Compound, Functional, Result
F-43m BN(110) on F-43m AgI(110), r2SCAN+rVV10, work of separation 0.218 J/m²; shortest distance across the interface 2.52 Å; dipole-induced potential shift at the interface -0.551 eV
Pd(100) deposited on Y3Ge5(011), r2SCAN+rVV10, work of separation 3.72 J/m²; shortest distance across the interface 2.43 Å; work function of the film minus that of the substrate 0.599 eV